1. Zn5S2SeTe2 (R3m), +1.5% uniaxial strain along [1-100]: DFT (PBEsol) cell volume per atom 23.4 A^3/atom